AuYTe2 [R3m] by DFT-r2SCAN (remark: doubtful) → density of states within about 0.2 eV of the Fermi level 0.197 states/eV per atom
In₄C₂Ge [R3m, no. 160] by DFT (LDA) → density of states within about 0.2 eV of the Fermi level 0.309 states/eV per atom
TaNb3Mo2 [P-3m1], +2.25% shear strain between [0001] and [1-100] by DFT-PBEsol → density of states within about 0.2 eV of the Fermi level 0.835 states/eV per atom, energy relative to the unstrained cell 1.680 meV/atom, shear stress 1.506 GPa
AgCuIn₂ [P4mm, no. 99] by DFT (LDA) → density of states within about 0.2 eV of the Fermi level 0.368 states/eV per atom, mean Fermi velocity 9.812 10⁵ m/s
K₃Ag₃P₂ [Pmmm, no. 47] by DFT-PBEsol → density of states within about 0.2 eV of the Fermi level 0.498 states/eV per atom
ZrCu [P4/nmm, no. 129] by DFT-r2SCAN → density of states within about 0.2 eV of the Fermi level 0.554 states/eV per atom, mean Fermi velocity 4.961 10⁵ m/s
PtFeCo [I4mm, no. 107] by DFT-PBE (remark: doubtful) → density of states within about 0.2 eV of the Fermi level 0.887 states/eV per atom
L12 Ni3Ge [Pm-3m], on the lattice of Ni3Mn by PBE+D2 (remark: doubtful) → density of states within about 0.2 eV of the Fermi level 0.464 states/eV per atom